rev-vdW-DF2 gives Zr(NMe2)4 adsorbed on bare Co(0001) (adsorbed without dissociation, 0.68/nm²) a shortest Zr-Co bond length between adsorbate and surface of 2.59 angstrom.